Crystal	Symmetry	Theory	Result
monoclinic NaAlAs₂O₇	P2₁/c	r2SCAN	mean electron effective mass 0.48 electron masses
triclinic Cd₂Fe(PO₄)₂	P-1	r2SCAN+U shifted to the HSE06 gap	refractive index at 589 nm (at 35° from c) 1.74; refractive index at 589 nm (at 29° from a) 1.76; refractive index at 589 nm (at 51° from b) 1.77
cubic ScHfRu₂	Fm-3m	r2SCAN	volume 16.5 Å³ per atom
BaPt(SO4)2	C2/m	r2SCAN	elastic constant (C11) 21.9 GPa; elastic constant (C12) 19.3 GPa; elastic constant (C13) 18.6 GPa; elastic constant (C22) 156 GPa; elastic constant (C23) 43.1 GPa; elastic constant (C33) 49.4 GPa